r2SCAN+rVV10 predicts that GaMe3 adsorbed on graphite(0001) (coverage 0.77 per nm², intact) has a d$_{min}$(Ga_ads···C_surf), nonbonded of 3.20 Å.